Simulation summary

With r2SCAN, we obtain for SrPd2As2 (I4/mmm) (+3% biaxial strain in the (001) plane, other dimensions held) (remark: doubtful) a shortest distance from As to its first shell of neighbours of 2.590 Å and a longest distance from As to its first shell of neighbours of 2.643 Å.
Calculations on monoclinic Zn₂As₃I (No. 15) with PBE yield a shortest distance from As to its first shell of neighbours of 2.455 Å and a longest distance from As to its first shell of neighbours of 2.560 Å.
Calculations on Co3Ni3P2As4 (Cm) with PBEsol yield a shortest distance from As to its first shell of neighbours of 2.254 Å and a longest distance from As to its first shell of neighbours of 2.468 Å.
Calculations on monoclinic ordered In₀.₅Ga₀.₅As (No. 8) with PBEsol yield a shortest distance from As to its first shell of neighbours of 2.448 Å and a longest distance from As to its first shell of neighbours of 2.637 Å.
Calculations on monoclinic ordered NbAs₀.₂₅P₀.₇₅ (No. 5) with PBEsol yield a shortest distance from As to its first shell of neighbours of 2.560 Å and a longest distance from As to its first shell of neighbours of 2.571 Å.
Calculations on Au2BiAsO8 (C2) with PBE yield a shortest distance from As to its first shell of neighbours of 1.786 Å and a longest distance from As to its first shell of neighbours of 1.857 Å.
Calculations on In4As3Sb (Cm) with PBEsol yield a shortest distance from As to its first shell of neighbours of 2.629 Å and a longest distance from As to its first shell of neighbours of 2.682 Å.
Calculations on thortveitite-type magnesium diarsenate with PBE yield a shortest distance from As to its first shell of neighbours of 1.705 Å and a longest distance from As to its first shell of neighbours of 1.742 Å.